Calculated properties

Zr5BN4 (I4/m) by r²SCAN → enthalpy of formation -1.72 eV atom⁻¹
famatinite Cu3SbS4 (I-42m) by r²SCAN → enthalpy of formation -0.31 eV atom⁻¹ [measured: formation enthalpy -200 kJ/mol (298 K, EMF)]
In3S (R-3m) by r2SCAN+rVV10 → enthalpy of formation -0.29 eV atom⁻¹
Pt3Si (Pnma) by r²SCAN → enthalpy of formation -0.53 eV atom⁻¹ [measured: Pt3Si (phase not stated): formation enthalpy -211 kJ/mol (298 K)]
InAgSiS4 (I-4) by HSE → enthalpy of formation -0.64 eV atom⁻¹
L12 Mn3Ir (Pm-3m) by r²SCAN → enthalpy of formation -0.36 eV atom⁻¹
BaCaSn (Pnma) by r2SCAN+rVV10 → enthalpy of formation -0.84 eV atom⁻¹
Dy5Pb3N (P63/mcm) by r2SCAN+rVV10 → enthalpy of formation -1.05 eV atom⁻¹